Q: What does r2SCAN give for NbMo (Pm-3m, #221)?
A: The bulk modulus K is 224 GPa.

Q: What does MACE-MPA-0 (machine-learned potential) give for Al5P2As3 (Imm2)?
A: The bulk modulus K is 88 GPa.

Task: estimate the HSE06 result for Sr2CoAl (R3m, #160).
Answer: bulk modulus K 26 GPa

Q: What does PBEsol give for WPd4 (R-3m)?
A: The bulk modulus K is 225 GPa.